formula; symmetry; case; method; remark; result
CaPtAl; -; (100)-oriented slab, about 7 Å thick; HISS+SOC; -; density of states within about 0.2 eV of the Fermi level 0.524 states/eV per atom
α-PbO₂; Pbcn; cobalt dopant on a lead site, 1 in 8; hybrid DFT (HSE06); doubtful: it includes the strain energy of another functional's geometry; substitution energy 1.0 eV
Zr2Ti2MoC4; Cm; -; AM05; -; density of states within about 0.4 eV of the Fermi level 0.460 states/eV per atom
NbW₂(100); Cmmm; 9.5 Å film; DFT (r2SCAN); -; work function 4.2 eV
AlB2PAs2; Imm2; (100) surface, 5.3 Å film; hybrid DFT (HSE06); -; calculated band gap 0.2 eV
Ti₃Cu₄Si₂(101̄0); P6̄2m; 20.9 Å film; DFT (PBEsol); -; calculated band gap 0.0 eV
MgPtPd₂; P4/mmm; gold dopant on a palladium site, 1 in 16; DFT (PBEsol); -; substitution energy 0.0 eV
GeS2; I-42d; Ir substituting for Ge, 1 in 10; DFT (PBEsol); -; substitution energy 2.2 eV